Computed values

Calculations on a substitutional Ru impurity at the Al site (Ru_Al) in ordered In0.25Al0.75P in P-43m (an ordered alloy) with DD-RSH-CAM yield a distance from the Ru atom to its nearest neighbour, P (charge +1) of 2.27 Å, a displacement of the Ru atom from the lattice site (charge +1) of 0.01 Å, a distance from the Ru atom to its nearest neighbour, P (charge 0) of 2.31 Å, a displacement of the Ru atom from the lattice site (charge 0) of 0.04 Å, a distance from the Ru atom to its nearest neighbour, P (charge -1) of 2.35 Å and a displacement of the Ru atom from the lattice site (charge -1) of 0.00 Å.